dehydrated amorphous SiO2 with 1.4 free OH groups per nm² and strained, exposed Si atoms, reaction SnCl4 → SnCl3* + Cl* (opening one of the surface's Si-O bonds), lateral cell area 1.45 nm², under 10 Pa of gas
functional: transition-state theory on HSE06-D3(BJ)//r²SCAN+rVV10
remark: r2SCAN+rVV10 missed its lab check on sticking probabilities; an unconfirmed saddle; one patch of a glass that a learned potential made; the slab has a lower form; with estimated vibrations
Arrhenius parameter E_a for the rate constant from the adsorbed state at 250 °C: 0.68 eV
log10 of the rate constant from the adsorbed state in s⁻¹ at 250 °C: 6.6
log10 of the reverse rate constant in s⁻¹ at 250 °C: -10.4
log10 of the reactive uptake coefficient at 250 °C: -2.1